Computed values

Compound	Space group	System	Theory	Remark	Result
β-N4Si3	-	C_Si-Hf_Si, charge -3, spin 1/2, about C1 symmetry, nucleus: Hf with 5 N at 2.03 to 2.32 Å, part of the defect, 3.17 Å from the atom with the most spin	HSE06 hybrid DFT	-	site spin magnetisation (Voronoi-cell integration) 0.064 electrons; spin-up minus spin-down p occupation in the atom's PAW sphere 0.004 electrons; d-projected spin magnetization within the atom's PAW sphere 0.049 electrons
ordered Ge0.25Si0.75	P-4m2	P_i defect, an ordered alloy, with the pure elements as reservoirs	HSE06 hybrid DFT	a lower state may be missing; not checked against measurements	favored charge state for the Fermi level at the gap center 1 e
3C-CSi	F-43m	Fe_Si defect, 3C polytype, charge +2, spin 1, about Td symmetry, nucleus: Si with 4 C at 1.87 to 1.92 Å, 3.11 Å from the atom with the most spin, mean of 12 alike	PBEsol on HSE06 geometries	may be spin-contaminated; the isotropic part lacks core polarization	²⁹Si isotropic hyperfine coupling constant -8.87 MHz; ²⁹Si anisotropic hyperfine parameter b (with A∥ = a + 2b) -1.59 MHz
amorphous In-Ga-Zn-O (In:Ga:Zn = 1:3:6)	-	Zn atom (neighbours O at 1.83, 1.89 and 1.99 Å; nearest metal Zn at 2.82 Å; 2.47 Å from the defect) at an O vacancy (charge +2; the missing O was bonded to 1 Ga and 3 Zn; nearest metals Zn at 2.0 Å, Zn at 2.5 Å, Zn at 2.8 Å, Zn at 2.8 Å and Ga at 3.0 Å)	LAK on r2SCAN geometries	such values missed their lab check; a learned potential made the glass; includes a lasting rearrangement of the glass	electric quadrupole interaction constant C_Q(⁶⁷Zn) 49.5 MHz; EFG asymmetry parameter η 0.66
(010)-oriented 180° domain boundary in polar orthorhombic ZrO2, space group Pca2_1	-	with the tetragonal pattern reversed and the polar layers in register, which is locally Pbca	LDA on r2SCAN+rVV10 geometries	not checked against measurements	EDW -25.4 mJ/m²; areal energy barrier for the whole domain wall to move by one step, oxygen not leaving its cation tetrahedron 450.1 mJ/m²
bare InP(110)	-	surface In atom (bonded to 3 P, and to C of the adsorbate; level with the adsorbate-free surface's top heavy atom) beside the adsorbed product of the step AlMe3 → AlMe2* + Me*, coverage 0.68 per nm²	HSE06 ΔSCF on r2SCAN+rVV10 geometries	its lab check passed, but had no case like this; its calibration, in a metal, may not carry over; the product may have lower forms	BE(In 3d5/2) relative to E_vac of the surface prior to adsorption (single-line experimental calibration) 448.87 eV
bare Ta(110) surface	-	surface Ta atom (bonded to 10 Ta, and to 2 O of the adsorbate; 0.1 Å above the adsorbate-free surface's top heavy atom) beside intact adsorbed acetic acid, coverage 0.81 per nm²	r2SCAN on r2SCAN+rVV10 geometries	at best metastable, as a reacted form is lower	ground-state q_Bader(Ta) 0.29 e; QTAIM charge of Ta in the presence of the core hole, including the hole's charge -0.38 e
α-cristobalite SiO2(101) with 4.9 NH2 per nm²	-	etch step (*O)3SiF + HF(g) + NH3(g) → (*O)2SiF2 + *OH + NH3(g) (HF breaking the Si-O back bond, with NH3 as the proton's relay), 1.63 nm² cell	HSE06-D3(BJ)//r2SCAN+rVV10 with a ωB97M-V cluster correction	not checked against measurements; a better way to the gas may need less; the surface is metastable, as it has a lower form	E_des of the gaseous product 0.35 eV
Ru at the Σ7 (321)[-111] symmetric tilt grain boundary in fcc Ir	-	substituting on the most compressed Ir site, one solute atom per 0.83 nm²	r2SCAN meta-GGA	this method missed its lab check	segregation energy relative to a substitutional site in bulk Ir (negative = favorable segregation) -0.03 eV
amorphous In-Ga-O with In:Ga = 2:1	-	Ga atom (bonded to 5 O; 3.60 Å from the defect) at an O vacancy holding one H (charge +1; as H on metal; the missing O was bonded to 3 In and 1 Ga; nearest metals In at 2.2 Å, In at 2.2 Å, In at 2.2 Å, Ga at 2.3 Å and Ga at 4.0 Å)	LAK on r2SCAN geometries	such values missed their lab check; a learned potential made the glass	⁷¹Ga quadrupole coupling constant (C_Q) 17.4 MHz
homogeneous gas reaction in which IrCl(CO)3 oxidatively adds CH4 to afford IrH(CH3)Cl(CO)3	-	-	ωB97X-D3(BJ)	-	r_C–H (broken bond, product geometry) 2.58 angstrom; BO_Mayer(C–H) of the broken bond in the product 0.03; r_Ir–C (new bond, product geometry) 2.14 angstrom; Mayer bond index for the Ir-C bond formed in the product 0.81; r_Ir–H (new bond, product geometry) 1.59 angstrom; Mayer bond index for the Ir-H bond formed in the product 0.80
bare Ge(100), with buckled dimers (p(2×2))	-	surface Ge atom (bonded to 3 Ge, and to Br of the adsorbate; 0.5 Å below the adsorbate-free surface's top heavy atom; one of 2 alike) beside reacted Br2 (split into 2 × Br (on Ge)), coverage 0.78 per nm²	HSE06 ΔSCF on r2SCAN+rVV10 geometries	its lab check passed, but had no case like this; a 3p hole stands in for the 3d one; other products may be lower	BE(Ge 3d5/2) relative to E_vac of the surface prior to adsorption (single-line experimental calibration) 34.24 eV; binding energy offset of the germanium 3d5/2 photoemission peak from the substrate's own peak 0.42 eV
the aqueous cleavage of the Si-H bond of SiH(OH)2-H by OH⁻	-	3 further explicit waters, etchant at 1 mol/L, associative path	LC-ωPBE-D3(BJ)/SMD//B3LYP-D4	this method missed its lab check	relative free energy of the product complex (PC) at 25 °C, with the sum of the isolated reactants set to zero -93.6 kJ/mol
aqueous-phase oxidation of Si(GeH3)2(OH)-GeH3 at its Si-Ge bond by a peracetic acid/HF mixture (SiGe cluster model)	-	3 further explicit waters, etchant at 1 mol/L, its parts already together, multistep oxidation	LC-ωPBE-D3(BJ)/SMD//B3LYP-D4	this method missed its lab check	ΔG(separated reactants → reactant complex) at 25 °C 14.3 kJ/mol; activation free energy ΔG‡ from the isolated reactants to TS1 at 25 °C (H transfer with formation of the Si-O bond) 80.9 kJ/mol; free energy of the adduct intermediate relative to the isolated reactants at 25 °C 80.9 kJ/mol; ΔG_rel(TS2) vs. separated reactants, Ge-O making, Si-Ge and O-O breaking, 2 H transfers, 25 °C 100.6 kJ/mol; relative free energy of the product complex (PC) at 25 °C, with the sum of the isolated reactants set to zero -432.5 kJ/mol
AsGa	F-43m	Ni interstitial at the As core of the vacancy-type Frank partial, Burgers vector 1/3⟨111⟩, line along ⟨110⟩, fault plane (111), lowest core structure found, one defect per 16.0 Å of line	r2SCAN meta-GGA	-	shortest interatomic distance to Ni at the core in charge state +1 2.27 angstrom; Löwdin charge on Ni at the dislocation core in charge state +1 0.63 e; Hirshfeld moment on the Ni atom at the dislocation core (q = +1) 0.67 μB; core-centre distance of the minimum-energy site, charge +1 0.6 angstrom; excess Voronoi volume, in the undecorated dislocation core, of the lowest-energy site for defect charge +1 9.3 %
alpha-Ga2O3	-	Pt_i defect, with the pure elements as reservoirs	r2SCAN with HSE06 band edges	a lower state may be missing; an unsure finite-size correction; the guest may have taken a host atom's site; not checked against measurements	formation energy (EF = Eg/2) 5.00 eV; favored charge state for the Fermi level at the gap center 4 e
the reaction Ti(CH3CH(CH3)O)4* → Ti(CH3CH(CH3)O)3(CH3C(CH3)O)* + H* on Si-terminated C54-TiSi2(111) precovered with 4.4 I per nm²	-	1.82 nm² cell	optB88-vdW//rev-vdW-DF2	the same calculation in rev-vdW-DF2 missed its lab check on clean surfaces' barriers	intrinsic activation energy of the surface step, from the adsorbed reactant 1.23 eV; transition-state energy relative to the gas-phase reactant 0.19 eV
defect complex of N_O and H near the interface of amorphous HfO2 on amorphous In2O3	-	5.5 Å into the amorphous In2O3 from interface 1	HSE06 hybrid DFT	one site in one model; includes a wider rearrangement of the stack; an unsure charge correction; the passivant doesn't stay bonded at the defect; not checked against measurements	binding energy versus interstitial H 4.9 Å into amorphous In2O3, positive if bound, p-type limit with EF at the a-In2O3 VBM 0.12 eV; H binding energy relative to interstitial H 4.9 Å into a-In2O3, positive if bound, EF at midgap of a-In2O3 0.12 eV; binding energy relative to interstitial H 4.9 Å into amorphous In2O3, bound positive, Fermi level at the amorphous In2O3 conduction band edge 0.12 eV
reaction Ru(PhEt)(chd)(g) + 16 H2O(g) → Ru(s) + C6H6(g) + 8 CO2(g) + 22 H2(g)	-	PhEt: ethylbenzene, chd: 1,3-cyclohexadiene	ωB97M-V with measured sublimation enthalpies	this method missed its lab check	298 K reaction enthalpy 6.35 eV
bare Rh(111)	-	I atom (bonded to Ti, and to 2 Rh of the surface) of intact adsorbed TiI4, coverage 1.01 per nm²	r2SCAN ΔSCF on r2SCAN+rVV10 geometries	not checked against measurements; partly dissociated, with a bond stretched by over 18%; at best metastable, as a reacted form is lower	core-level I 3d5/2 binding-energy shift (relative to I bonded to Ti in gaseous titanium tetraiodide, after adding the adsorbate-free surface's work function) -1.19 eV; initial-state part of the I 3d5/2 shift (relative to I bonded to Ti in gaseous titanium tetraiodide, after adding the adsorbate-free surface's work function) 1.22 eV; final-state (screening) part of the I 3d5/2 shift (relative to I bonded to Ti in gaseous titanium tetraiodide, after adding the adsorbate-free surface's work function) -2.41 eV
pristine (-111) facet of m-HfO2	-	O atom (bonded to C, and to Hf of the surface) of intact adsorbed EtCOOH, coverage 0.76 per nm²	r2SCAN on r2SCAN+rVV10 geometries	at best metastable, as a reacted form is lower; a bond of the surface opens	ground-state q_Bader(O) -1.28 e; QTAIM charge of O in the presence of the core hole, including the hole's charge -0.73 e; core-hole-induced increase in the adsorbate's Bader electron count (overestimates CT) 0.32
ZnSnO3 with an amorphous structure	-	one H2O molecule, at one cell's bottleneck, in a ring of 3 Sn, 2 Zn and 5 O atoms, centred 1.67 Å from the nearest atom of the undisturbed glass, closest contact H to O 1.27 Å	rev-vdW-DF2 on r2SCAN+rVV10 geometries	not checked against measurements; a learned potential made the glass; bonds of the glass change; for the intact gas, which may also react with the glass	activation energy for permeation, from the gas phase to the top of the easiest path through the glass 2.81 eV
h-BN	-	B_N-B_N, at the measured lattice, charge -1, spin 1/2, about Cs symmetry, nucleus: B with 1 N at 1.38 Å and 2 B at 1.56 Å, 1.56 Å from the atom with the most spin	PBEsol on HSE06 geometries	-	isotropic ¹¹B hyperfine coupling constant -8.59 MHz; axial part b of the boron-11 hyperfine tensor (where A∥ = a + 2b) 4.08 MHz; boron-11 quadrupole coupling constant (QCC) -3.22 MHz; site spin magnetisation (Voronoi-cell integration) 0.028 electrons
gaseous Ni(dmae)	-	name: (2-dimethylaminoethoxo)nickel	ωB97M-V//ωB97X-D3(BJ)	not checked against measurements; a ground state's spin is unsure	adiabatic EA 0.24 eV
amorphous In-Ga-Zn-O (In:Ga:Zn = 2:1:3)	-	O atom (neighbours In at 2.07 Å (which has 5 O), In at 2.12 Å (4 O), In at 2.16 Å (5 O); 2.63 Å from the defect) at interstitial H (charge -1; as H on metal; nearest metals Ga at 1.6 Å, In at 2.1 Å, In at 2.9 Å, Zn at 3.4 Å and Ga at 3.7 Å)	HSE06 on r2SCAN geometries	such values missed their lab check; a learned potential made the glass; usually not the lowest form at this charge; includes a lasting rearrangement of the glass	NQCC C_Q for ¹⁷O 5.88 MHz; EFG asymmetry parameter η 0.60
bare amorphous Al2O3	-	C atom (bonded to 2 H, C and Zn) of intact adsorbed ZnEt2, coverage 0.90 per nm²	PBEsol ΔSCF on r2SCAN+rVV10 geometries	its lab check passed, but had no case like this; one small patch, and a learned potential made the glass; at best metastable, as a reacted form is lower; a bond of the surface opens	BE(C 1s) relative to E_vac of the surface prior to adsorption (single-line experimental calibration) 289.09 eV
amorphous Ga-Zn oxide (Ga:Zn = 5:1)	-	O atom (bonded to 2 Ga and 1 Zn at 1.82 to 2.07 Å), defect-free, quenched sample 8	r2SCAN with semicore states	such values missed their lab check; a learned potential made the glass; the sign means little, as η is near 1	NQCC C_Q for ¹⁷O 4.41 MHz
the reaction SiCl4* → SiCl3* + Cl* on Si-terminated tetragonal WSi2(112) precovered with 14.5 Si per nm²	-	1.24 nm² cell	rev-vdW-DF2	this method missed its lab check on clean surfaces' barriers; the search may have missed a lower arrangement of the layer; the saddle is mainly another motion than the bond's breaking; the clean surface's value is doubtful; it binds differently on the clean surface	TS energy shift, covered minus clean surface, gas-referenced -0.02 eV
Ga/Gd co-doped rocksalt AlN with 16.7% Ga and 16.7% Gd on the cation sites	-	stress-free, one quasi-random Al32Ga8Gd8N48 cell	DFT (PBEsol)	the same calculation in HSE06 missed its lab check; 4f levels left out	calculated electronic band gap (counting any defect levels) 2.28 eV
ZrCp(NMe2)3 adsorbed on bare In0.5Ga0.5As(110)	-	coverage 0.51 per nm², intact	HSE06-D3//r2SCAN+rVV10	the same calculation in r2SCAN+rVV10 missed its lab check; the alloy is an ordered stand-in	E_ads (negative for stable adsorption) -1.83 eV
amorphous In-Ga-Zn oxide (In:Ga:Zn = 2:3:1)	-	O atom (bonded to 2 In and 2 Ga; 2.63 Å from the defect) at an O vacancy holding one H (charge -1; as H on metal; the missing O was bonded to 2 In and 2 Ga; nearest metals Ga at 1.8 Å, In at 2.4 Å, Ga at 2.5 Å, In at 3.1 Å and In at 3.3 Å)	LAK on r2SCAN geometries	such values missed their lab check; a learned potential made the glass; it may ionize in a larger cell; metals trap two of the electrons, and in HSE06 such forms are almost never as stable as charge +1	NQCC C_Q for ¹⁷O -2.57 MHz
Sb-doped 2H-MoSe2 (P63/mmc, 6.25% of Se sites substituted, 2.0×10²¹ cm⁻³)	-	bulk layered crystal, periodic array of neutral dopants, at the undoped r2SCAN+rVV10 lattice, no spin-orbit coupling	LAK on r2SCAN+rVV10 geometries	the same calculation in HSE06 missed its lab check; the sampled k-points may miss some valleys	optical effective mass for the same hole doping modelled by a uniform neutralising background instead of dopants 1.07 mₑ; unscreened plasma energy of the undoped host at the same hole concentration with a jellium background 1.61 eV